{"formula": "fluorinated (-111) surface of monoclinic HfO2 with 18.3 F atoms per nm²", "case": "reaction Hf* + 4 F* + 2 Zn(C2H5)2(g) → Hf vacancy + HfF2(C2H5)2(g) + 2 ZnF(C2H5)(g) at a top Hf atom (originally bonded to 6 F; already out on the surface, 6.3 Å from its lattice site), in a rebuilt form of the surface, 1.31 nm² cell", "xc": "HSE06-D3(BJ)//r2SCAN+rVV10", "remark": "r2SCAN+rVV10 missed its lab check on which materials etch; the surface has many rebuilt forms, and lower ones may exist; the surface is metastable, as it has a lower form", "overall ΔE per removed atom [eV]": 4.65}
{"formula": "LaCl3 bulk phase", "sg": "P63/m", "case": "etch reaction LaCl3(s) + 3 CH3SH(g) → La(SCH3)3(g) + 3 HCl(g)", "xc": "ωB97M-V//r2SCAN+rVV10", "remark": "only r2SCAN+rVV10 has a lab check's verdict", "overall ΔE per removed atom [eV]": 6.45}
{"formula": "MgF2(110) facet", "case": "reaction Mg* + 2 F* + N2H4(g) → Mg vacancy + MgF2(N2H4)(g) at a top Mg atom (originally bonded to 5 F), 1.58 nm² cell", "xc": "RPBE//r2SCAN+rVV10", "remark": "not checked against measurements", "overall ΔE per removed atom [eV]": 3.29}
{"formula": "α-PdCl2 (110)", "case": "reaction Pd* + 2 Cl* + THF(g) → Pd vacancy + PdCl2(THF)(g) at a top Pd atom (originally bonded to 4 Cl), 1.55 nm² cell", "xc": "rev-vdW-DF2//r2SCAN+rVV10", "remark": "not checked against measurements", "overall ΔE per removed atom [eV]": 3.44}
{"formula": "(01-12) surface of α-AlF3 at its hexacoordinate site", "case": "reaction Al* + 3 F* + H2O(g) → Al vacancy + AlF2(OH)(g) + HF(g) at a top Al atom (originally bonded to 6 F), 1.92 nm² cell", "xc": "rev-vdW-DF2//r2SCAN+rVV10", "remark": "r2SCAN+rVV10 missed its lab check on which materials etch", "overall ΔE per removed atom [eV]": 5.25}
{"formula": "GaF3(01-12) at its sixfold site", "case": "reaction Ga* + 3 F* + 3 Si(CH3)3(OCH3)(g) → Ga vacancy + Ga(OCH3)3(g) + 3 SiF(CH3)3(g) at a top Ga atom (originally bonded to 6 F), 2.01 nm² cell", "xc": "rev-vdW-DF2//r2SCAN+rVV10", "remark": "r2SCAN+rVV10 missed its lab check on which materials etch", "overall ΔE per removed atom [eV]": 2.85}
{"formula": "β-ZrF4 (-111) facet", "case": "reaction Zr* + 4 F* + 3 Si(CH3)3(OCH3)(g) → Zr vacancy + ZrF(OCH3)3(g) + 3 SiF(CH3)3(g) at a top Zr atom (originally bonded to 6 F), 1.80 nm² cell", "xc": "r2SCAN+rVV10", "remark": "this method missed its lab check on which materials etch", "overall ΔE per removed atom [eV]": 2.46}
{"formula": "fluorine-terminated rutile SnO2(110) at 9.3 F nm⁻²", "case": "reaction Sn* + 4 F* + 4 SiH4(g) → Sn vacancy + SnH4(g) + 4 SiH3F(g) at a top Sn atom (originally bonded to 5 O and 1 F), 1.29 nm² cell", "xc": "RPBE//r2SCAN+rVV10", "remark": "r2SCAN+rVV10 missed its lab check on which materials etch; sensitive to the slab's thickness; the last uptake includes an O atom's return to its site", "overall ΔE per removed atom [eV]": -0.03}
{"formula": "CrF3 bulk phase", "sg": "R-3c", "case": "etch reaction CrF3(s) + 2 Hhfac(g) → CrF(hfac)2(g) + 2 HF(g)", "xc": "rev-vdW-DF2//r2SCAN+rVV10", "remark": "only r2SCAN+rVV10 has a lab check's verdict", "overall ΔE per removed atom [eV]": 1.52}
{"formula": "amorphous-phase HfOF2", "case": "reaction Hf* + 4 F* + 2 HCOOH(g) → Hf vacancy + HfF2(HCOO)2(g) + 2 HF(g) at a top Hf atom (originally bonded to 6 F), 1.39 nm² cell", "xc": "r2SCAN+rVV10", "remark": "this method missed its lab check on which materials etch; one site of one small amorphous model", "overall ΔE per removed atom [eV]": 3.24}
{"formula": "NiCl2(10-14) with one added NiCl2 unit", "case": "reaction Ni* + 2 Cl* + en(g) → NiCl2(en)(g) (en = ethylenediamine) at the added Ni atom (originally bonded to 4 Cl), 1.44 nm² cell", "xc": "rev-vdW-DF2//r2SCAN+rVV10", "remark": "not checked against measurements", "overall ΔE per removed atom [eV]": -0.85}
{"formula": "GeO2 bulk phase", "sg": "P42/mnm", "case": "etch reaction GeO2(s) + 4 Hhfac(g) → Ge(hfac)4(g) + 2 H2O(g)", "xc": "rev-vdW-DF2//r2SCAN+rVV10", "remark": "only r2SCAN+rVV10 has a lab check's verdict", "overall ΔE per removed atom [eV]": 1.31}
{"formula": "BaF2 bulk phase", "sg": "Fm-3m", "case": "etch reaction BaF2(s) + pyridine(g) → BaF2(py)(g) (py = pyridine)", "xc": "HSE06-D3(BJ)//r2SCAN+rVV10", "remark": "only r2SCAN+rVV10 has a lab check's verdict", "overall ΔE per removed atom [eV]": 3.28}
{"formula": "CaF2(111) facet", "case": "reaction Ca* + 2 F* + 2 H2(g) → Ca vacancy + CaH2(g) + 2 HF(g) at a top Ca atom (originally bonded to 7 F), 1.52 nm² cell", "xc": "r2SCAN+rVV10", "remark": "this method missed its lab check on which materials etch", "overall ΔE per removed atom [eV]": 11.24}
{"formula": "YF3 bulk phase", "sg": "Pnma", "case": "etch reaction YF3(s) + 3 H(Me2amd)(g) → Y(Me2amd)3(g) + 3 HF(g) (Me2amd = N,N'-dimethylacetamidinate)", "xc": "rev-vdW-DF2//r2SCAN+rVV10", "remark": "only r2SCAN+rVV10 has a lab check's verdict", "overall ΔE per removed atom [eV]": 5.25}
{"formula": "NiF2(110)", "case": "reaction Ni* + 2 F* + 2 pyridine(g) → Ni vacancy + NiF2(py)2(g) (py = pyridine) at a top Ni atom (originally bonded to 5 F), 1.20 nm² cell", "xc": "ωB97M-V//r2SCAN+rVV10", "remark": "not checked against measurements; a structure isn't fully relaxed; another spin state is close in energy", "overall ΔE per removed atom [eV]": 3.03}
{"formula": "fluorinated anatase TiO2(101) at an F density of 10.3 per nm²", "case": "reaction Ti* + 4 F* + 4 SiH4(g) → Ti vacancy + TiH4(g) + 4 SiH3F(g) at a top Ti atom (originally bonded to 4 O and 2 F), 1.16 nm² cell", "xc": "rev-vdW-DF2//r2SCAN+rVV10", "remark": "r2SCAN+rVV10 missed its lab check on which materials etch", "overall ΔE per removed atom [eV]": 7.63}
{"formula": "fluorinated β-Ga2O3 (010) surface with an F coverage of 11.6 nm⁻²", "case": "reaction Ga* + 3 F* + 3 CF3COOH(g) → Ga vacancy + Ga(CF3COO)3(g) + 3 HF(g) at a top Ga atom (originally bonded to 3 F and 2 O), 1.37 nm² cell", "xc": "HSE06-D3(BJ)//r2SCAN+rVV10", "remark": "r2SCAN+rVV10 missed its lab check on which materials etch; the surface is metastable, as it has a lower form", "overall ΔE per removed atom [eV]": 3.92}
{"formula": "MnCl2(10-14) facet", "case": "reaction Mn* + 2 Cl* + C2H6(g) → Mn vacancy + MnCl(C2H5)(g) + HCl(g) at a top Mn atom (originally bonded to 5 Cl), 1.58 nm² cell", "xc": "ωB97M-V//r2SCAN+rVV10", "remark": "r2SCAN+rVV10 missed its lab check on which materials etch", "overall ΔE per removed atom [eV]": 5.29}
{"formula": "SrF2(111) facet", "case": "reaction Sr* + 2 F* + SiI4(g) → Sr vacancy + SrFI(g) + SiFI3(g) at a top Sr atom (originally bonded to 7 F), 1.29 nm² cell", "xc": "rev-vdW-DF2//r2SCAN+rVV10", "remark": "r2SCAN+rVV10 missed its lab check on which materials etch", "overall ΔE per removed atom [eV]": 5.40}
{"formula": "bulk ZnCl2", "sg": "Pna21", "case": "etch reaction ZnCl2(s) + 2 Htfac(g) → Zn(tfac)2(g) + 2 HCl(g) (tfac = trifluoroacetylacetonate)", "xc": "HSE06-D3(BJ)//r2SCAN+rVV10", "remark": "only r2SCAN+rVV10 has a lab check's verdict", "overall ΔE per removed atom [eV]": 1.90}
{"formula": "(100)-oriented CaO with a clean surface", "case": "reaction Ca* + 2 HCl(g) + TMEDA(g) → Ca vacancy holding 2 H + CaCl2(TMEDA)(g) (TMEDA = tetramethylethylenediamine) at a top Ca atom (originally bonded to 5 O), 1.37 nm² cell", "xc": "r2SCAN+rVV10", "remark": "not checked against measurements", "overall ΔE per removed atom [eV]": -1.91}
{"formula": "SnF4(001) facet", "case": "reaction Sn* + 4 F* + 4 HI(g) → Sn vacancy + SnI4(g) + 4 HF(g) at a top Sn atom (originally bonded to 6 F), 1.65 nm² cell", "xc": "r2SCAN+rVV10", "remark": "this method missed its lab check on which materials etch", "overall ΔE per removed atom [eV]": 2.03}
{"formula": "fluorinated (111)-oriented slab of bixbyite Y2O3 with 3.1 × 10¹⁴ fluorine atoms per cm²", "case": "reaction Y* + 3 F* + 2 H2(g) → Y vacancy + YH2F(g) + 2 HF(g) at a top Y atom (originally bonded to 3 O and 3 F), 1.94 nm² cell", "xc": "ωB97M-V//r2SCAN+rVV10", "remark": "r2SCAN+rVV10 missed its lab check on which materials etch", "overall ΔE per removed atom [eV]": 13.67}